Simulation summary

With HSE12s, we obtain for MgInSc2Ni (Cmcm) (remark: doubtful: the cell and its end members may not have kept one structure) an energy relative to the composition-weighted average of Mg2Sc2Ni and In2Sc2Ni in their I4/mmm forms of -88.13 meV/atom.